Calculated properties

| Compound | Symmetry | System | Method | Remark | A_iso(⁶⁹Ga) [MHz] | Dipolar hyperfine coupling T(⁶⁹Ga) (A∥ = A_iso + 2T) [MHz] |
|---|---|---|---|---|---|---|
| wurtzite GaN | P63mc | Ge on Ga's site next to Li on Ga's site, charge 0, spin 1/2, about Cs symmetry, nucleus: Ga with 4 N at 1.94 to 1.96 Å, 4.36 Å from the atom with the most spin, mean of 2 alike | r2SCAN on HSE06 geometries | the isotropic part lacks core polarization; in a test radical the isotropic part was over 25% off the all-electron value | -8.81 | 0.89 |